At the PBEsol+DMFT level, Ni2Ru3 (R-3m) (in the unit cell of Ni2Cu3) shows a largest paramagnetic-state d-shell local moment at long times of 0.151 Bohr magnetons, a largest equal-time local magnetic moment of any d shell of 1.548 Bohr magnetons and a quasiparticle mass enhancement of 1.316. According to PBEsol+DMFT, Ni8Sn (I4/mmm) ((001) in-plane biaxial strain of -1.5%) has a largest paramagnetic-state d-shell local moment at long times of 0.228 Bohr magnetons, a largest equal-time local magnetic moment of any d shell of 1.021 Bohr magnetons and a quasiparticle mass enhancement of 1.978. According to PBEsol+DMFT, TiSe2 (P6_3mc) has a largest paramagnetic-state d-shell local moment at long times of 0.046 Bohr magnetons, a largest equal-time local magnetic moment of any d shell of 1.465 Bohr magnetons and a quasiparticle mass enhancement of 1.106. At the PBEsol+DMFT level, MnAlPb (I4mm) shows a largest paramagnetic-state d-shell local moment at long times of 2.991 Bohr magnetons and a largest equal-time local magnetic moment of any d shell of 3.249 Bohr magnetons. According to PBEsol+DMFT, RhCoPd2As2 (P-4m2) has a largest paramagnetic-state d-shell local moment at long times of 0.057 Bohr magnetons, a largest equal-time local magnetic moment of any d shell of 1.415 Bohr magnetons and a quasiparticle mass enhancement of 1.170. At the PBEsol+DMFT level, TiVS2Te2 (P-6m2) (in the unit cell of TiMoS2Te2) shows a largest paramagnetic-state d-shell local moment at long times of 0.747 Bohr magnetons, a largest equal-time local magnetic moment of any d shell of 2.003 Bohr magnetons and a quasiparticle mass enhancement of 1.567. At the PBEsol+DMFT level, MoTaO4 (P-42_1m) shows a largest paramagnetic-state d-shell local moment at long times of 0.595 Bohr magnetons, a largest equal-time local magnetic moment of any d shell of 1.705 Bohr magnetons and a quasiparticle mass enhancement of 1.564. At the PBEsol+DMFT level, Mg5TiAl2 (C222) shows a largest paramagnetic-state d-shell local moment at long times of 0.836 Bohr magnetons, a largest equal-time local magnetic moment of any d shell of 1.924 Bohr magnetons and a quasiparticle mass enhancement of 1.391. According to PBEsol+DMFT, TiGe (Cmcm) has a largest paramagnetic-state d-shell local moment at long times of 0.091 Bohr magnetons, a largest equal-time local magnetic moment of any d shell of 1.644 Bohr magnetons and a quasiparticle mass enhancement of 1.169. At the PBEsol+DMFT level, BaMgAu2V2O8 (P-3) shows a largest paramagnetic-state d-shell local moment at long times of 0.077 Bohr magnetons and a largest equal-time local magnetic moment of any d shell of 1.492 Bohr magnetons. At the PBEsol+DMFT level, BeHgMnSe3 (Imm2) (remark: not the ground state) shows a largest paramagnetic-state d-shell local moment at long times of 4.806 Bohr magnetons and a largest equal-time local magnetic moment of any d shell of 4.826 Bohr magnetons. At the PBEsol+DMFT level, Fe2AlB2 MAB phase shows a largest paramagnetic-state d-shell local moment at long times of 0.725 Bohr magnetons, a largest equal-time local magnetic moment of any d shell of 1.793 Bohr magnetons and a quasiparticle mass enhancement of 2.230. At the PBEsol+DMFT level, HfZrTiTeS5 (P1) shows a largest paramagnetic-state d-shell local moment at long times of 0.039 Bohr magnetons and a largest equal-time local magnetic moment of any d shell of 1.440 Bohr magnetons. At the PBEsol+DMFT level, FeCN2 (R-3m) shows a largest paramagnetic-state d-shell local moment at long times of 3.746 Bohr magnetons and a largest equal-time local magnetic moment of any d shell of 3.784 Bohr magnetons. At the PBEsol+DMFT level, MoCo8 (I4/mmm) shows a largest paramagnetic-state d-shell local moment at long times of 0.470 Bohr magnetons, a largest equal-time local magnetic moment of any d shell of 1.763 Bohr magnetons and a quasiparticle mass enhancement of 1.806. According to PBEsol+DMFT, Y3Pt2NiGa3 (P-62m) has a largest paramagnetic-state d-shell local moment at long times of 0.052 Bohr magnetons, a largest equal-time local magnetic moment of any d shell of 1.013 Bohr magnetons and a quasiparticle mass enhancement of 1.044.